DFT results

| Crystal | Space group | Case | Functional | Remark | Result | experiment |
|---|---|---|---|---|---|---|
| Ni6 Ta1 V1 | Cmmm, orthorhombic | - | r²SCAN | - | lattice parameter along the a axis 5.020 angstrom; lattice parameter b 7.262 angstrom; length of lattice vector c 5.028 angstrom; density 10.58 g/cm^3; average nearest-neighbor distance 2.477 angstrom; shortest V–neighbor distance in the first coordination shell 2.510 angstrom | - |
| B3 magnesium telluride | - | - | r²SCAN | - | lattice parameter along the a axis 6.460 angstrom; density 3.742 g/cm^3; average nearest-neighbor distance 2.797 angstrom; mean interatomic distance between tellurium and its 4 nearest neighbouring atoms 2.797 angstrom | a = 6.42 Å (zincblende); MgTe (wurtzite, P63mc): density 3.85 g/cm³ |
| Ca2 O3 Zn1 | P-3m1, trigonal | - | r²SCAN | - | lattice parameter along the a axis 3.284 angstrom; length of lattice vector c 7.870 angstrom; density 4.372 g/cm^3; average nearest-neighbor distance 2.284 angstrom; mean interatomic distance between zinc and its 6 nearest neighbouring atoms 2.220 angstrom | - |
| P3Cl | Cmc21 | - | r2SCAN+D3(BJ) | doubtful | lattice parameter along the a axis 5.500 angstrom; length of lattice vector c 4.464 angstrom | - |
| CsO (caesium peroxide) | Cmce, orthorhombic | +0.75% uniaxial deformation along [010] | r²SCAN | - | lattice parameter along the a axis 7.547 angstrom; lattice parameter b 7.764 angstrom; length of lattice vector c 7.193 angstrom; density 4.693 g/cm^3; average nearest-neighbor distance 2.229 angstrom; shortest O–neighbor distance in the first coordination shell 1.494 angstrom | unstrained CsO (Immm): density 4.74 g/cm³ (powder, X-ray density) |
| moganite (silicon(IV) oxide) | - | - | r²SCAN | - | lattice parameter along the a axis 13.79 angstrom; lattice parameter b 4.867 angstrom; length of lattice vector c 8.715 angstrom; density 2.628 g/cm^3; average nearest-neighbor distance 1.612 angstrom; lattice parameter β (conventional cell) 128.9 deg | SiO2 (hexagonal): density 2650 kg/m³ (298 K) |
| YSc2Al3N6 | P-3m1 | - | r²SCAN | - | lattice parameter along the a axis 3.077 angstrom; length of lattice vector c 15.13 angstrom; density 4.604 g/cm^3; average nearest-neighbor distance 2.160 angstrom | - |
| Nb2 Ru3 Y1 | P4/mmm, tetragonal | - | r²SCAN | - | lattice parameter along the a axis 3.160 angstrom; length of lattice vector c 10.38 angstrom; density 9.263 g/cm^3; average nearest-neighbor distance 2.734 angstrom; mean interatomic distance between yttrium and its 14 nearest neighbouring atoms 3.178 angstrom | - |